DFT-r2SCAN run on Na2CoSe2 (Ibam), at 300 kelvin finished: lattice thermal conductivity κL in the a direction = 1.5 W m-1 K-1, lattice thermal conductivity κl in the b direction = 1.0 W m-1 K-1, c-axis phonon thermal conductivity kph = 1.4 W m-1 K-1
DFT-r2SCAN run on Ba3P6O6N8 (P-3), at 600 kelvin finished: lattice thermal conductivity κL in the a direction = 2.9 W m-1 K-1, lattice thermal conductivity κl in the b direction = 2.9 W m-1 K-1, c-axis phonon thermal conductivity kph = 1.6 W m-1 K-1
DFT-r2SCAN run on Ca4N2S (Cmcm), at 600 kelvin finished: κL = 2.2 W m-1 K-1, lattice thermal conductivity κ_pure of isotopically pure material = 2.2 W m-1 K-1, phonon thermal conductivity for a grain size of 100 nm = 2.0 W m-1 K-1, phononic thermal diffusivity = 1.1 mm²/s, volumetric specific heat at constant volume = 2.12 MJ/(m³ K), anharmonic phonon line width in % of frequency (heat-capacity-weighted average) = 5.9
DFT-r2SCAN run on RbCo2Se3 (Cmcm), at 300 kelvin (remark: metallic, and in good metals electrons carry most of the heat; the lattice part leaves out scattering by electrons, so may be too high) finished: lattice thermal conductivity κL in the a direction = 0.37 W m-1 K-1, lattice thermal conductivity κl in the b direction = 0.21 W m-1 K-1, c-axis phonon thermal conductivity kph = 1.3 W m-1 K-1
DFT-r2SCAN run on nalipoite (NaLi2PO4), at 600 kelvin finished: lattice thermal conductivity κL in the a direction = 1.9 W m-1 K-1, lattice thermal conductivity κl in the b direction = 3.3 W m-1 K-1, c-axis phonon thermal conductivity kph = 2.2 W m-1 K-1
DFT-r2SCAN run on Sm3MnGaS7 (P6_3), at 300 kelvin finished: lattice thermal conductivity κL in the a direction = 1.5 W m-1 K-1, lattice thermal conductivity κl in the b direction = 1.5 W m-1 K-1, c-axis phonon thermal conductivity kph = 2.4 W m-1 K-1
DFT-r2SCAN run on AgCrHfS4 (Imma), at 600 kelvin finished: κL = 1.6 W m-1 K-1, lattice thermal conductivity κ_pure of isotopically pure material = 1.6 W m-1 K-1, phonon thermal conductivity for a grain size of 100 nm = 1.2 W m-1 K-1, phononic thermal diffusivity = 0.80 mm²/s, volumetric specific heat at constant volume = 1.98 MJ/(m³ K), anharmonic phonon line width in % of frequency (heat-capacity-weighted average) = 5.2
DFT-r2SCAN run on VAu2 (Immm), at 600 kelvin (remark: metallic, and in good metals electrons carry most of the heat; by PBEsol, their part is 18 W/(m K) at 300 K; the lattice part leaves out scattering by electrons, so may be too high) finished: κL = 3.1 W m-1 K-1, lattice thermal conductivity κ_pure of isotopically pure material = 3.1 W m-1 K-1, phonon thermal conductivity for a grain size of 100 nm = 2.5 W m-1 K-1, phononic thermal diffusivity = 1.2 mm²/s, volumetric specific heat at constant volume = 2.46 MJ/(m³ K), anharmonic phonon line width in % of frequency (heat-capacity-weighted average) = 2.6
DFT-r2SCAN run on yttrium disulfide (P2_1/c), at 300 kelvin finished: κL = 2.9 W m-1 K-1, lattice thermal conductivity κ_pure of isotopically pure material = 2.9 W m-1 K-1, phonon thermal conductivity for a grain size of 100 nm = 2.3 W m-1 K-1, phononic thermal diffusivity = 1.5 mm²/s, volumetric specific heat at constant volume = 1.87 MJ/(m³ K), anharmonic phonon line width in % of frequency (heat-capacity-weighted average) = 1.8
r2SCAN+U run on NaFe(SeO4)2 (C2/m), at 300 kelvin finished: lattice thermal conductivity κL in the a direction = 1.7 W m-1 K-1, lattice thermal conductivity κl in the b direction = 3.0 W m-1 K-1, c-axis phonon thermal conductivity kph = 1.1 W m-1 K-1
r2SCAN+rVV10 run on RbHoS2 (R-3m), at 600 kelvin finished: lattice thermal conductivity κL in the a direction = 2.5 W m-1 K-1, lattice thermal conductivity κl in the b direction = 2.5 W m-1 K-1, c-axis phonon thermal conductivity kph = 1.5 W m-1 K-1
DFT-r2SCAN run on Ca3B2N4 (Pnnm), at 300 kelvin finished: κL = 1.6 W m-1 K-1, lattice thermal conductivity κ_pure of isotopically pure material = 1.6 W m-1 K-1, phonon thermal conductivity for a grain size of 100 nm = 1.4 W m-1 K-1, phononic thermal diffusivity = 0.77 mm²/s, volumetric specific heat at constant volume = 2.06 MJ/(m³ K), anharmonic phonon line width in % of frequency (heat-capacity-weighted average) = 4.4